Ga₂AlAs₂Bi (space group P3m1) / DFT (PBEsol) / polycrystalline shear modulus in the Voigt-Reuss-Hill approximation: 26.80 GPa / Hill-averaged Young's modulus: 69.43 GPa / elastic tensor component C11: 91.62 GPa / elastic tensor component C12: 41.61 GPa / elastic tensor component C13: 31.72 GPa / elastic tensor component C33: 116.6 GPa
LiVPtCd (space group F-43m) / DFT-LDA / polycrystalline shear modulus in the Voigt-Reuss-Hill approximation: 52.04 GPa / Hill-averaged Young's modulus: 140.4 GPa / elastic tensor component C11: 190.6 GPa / elastic tensor component C12: 137.2 GPa / elastic tensor component C44: 81.10 GPa